Computed values

- bare tungsten(110), reaction Mo(C6H6)2 → C12H11Mo* + H* (by C-H scission) at a full inhibitor layer of butanethiol (bound by BuSH → C4H9* + S* + ½ H2; 2.7 per nm²), less one molecule per cell,, 1.48 nm² cell, gas at 10 Pa: transition-state theory on optB88-vdW//r2SCAN+rVV10 (remark: not checked against measurements; a higher saddle may lie on the way; a spectator ligand has slipped on or left its metal; an unconfirmed saddle; other bonds change too; the inhibitors move aside, over an unknown barrier; with estimated vibrations) common logarithm of the rate coefficient for the reverse process (per second) at 250 °C 6.2
- amorphous HfO2 with 6.7 OH/nm², reaction [C4H4N]* + HfCl4 → Cl* + [C4H4N]HfCl3 at a full inhibitor layer of pyrrole (bound by pyrrole + OH* → C4H4N* + H2O; 3.3 per nm²), 1.19 nm² cell, gas at 10 Pa: transition-state theory on ωB97M-V//r2SCAN+rVV10 (remark: not checked against measurements; from a constrained structure, not a true saddle; in the adsorbed product the ligand only bridges to the surface; one patch of a glass that a learned potential made; other bonds change too; the products lie above the transition state; with estimated vibrations) common logarithm of the rate coefficient for the reverse process (per second) at 250 °C 8.3